crystal; case; method; remark; core-level O 1s binding energy (from the vacuum level of the adsorbate-free surface, calibrated to one measured line) [eV]; core-level O 1s binding-energy shift (relative to the substrate's own line) [eV]
(101) face of alpha-cristobalite SiO2 carrying 4.9 hydroxyls per square nanometre as single silanols; "surface O atom (bonded to Si, and to La of the adsorbate; accepting an H bond from O; 0.3 Å below the adsorbate-free surface's top heavy atom; one of 2 alike) beside the adsorbed product of the step La-O-H* + Hf(NMe2)4 → La-O-Hf(NMe2)3* + HNMe2 (earlier: LaCp3 binds at O-H and loses Cp as CpH, then H2O replaces the grafted group's Cp with OH, releasing CpH (twice)), adsorbed at a surface density of 0.61 × 10¹⁴ per cm²"; PBEsol ΔSCF on r2SCAN+rVV10 geometries; "its lab check passed, but had no case like this; the product may have lower forms"; 535.96; -1.98